Calculated properties

With DFT (PBEsol), we obtain for a (001) rs-MgO/rs-BeO SL (1/1 cation-layer stacking, stress-free) (remark: not checked against measurements; the rock-salt cell is probably only metastable) an energy relative to 0.5 rock-salt MgO + 0.5 wurtzite BeO of 471.0 meV per formula unit.